## Cr (Im-3m), (111) surface, 4.9 Å film
DFT-r2SCAN results
density of states within about 0.2 eV of the Fermi level: 1.178 states/eV per atom

## BiPd (P63/mmc), (10-10) surface, 11.1 Å film
DFT-PBEsol results
remark: doubtful
density of states within about 0.2 eV of the Fermi level: 0.651 states/eV per atom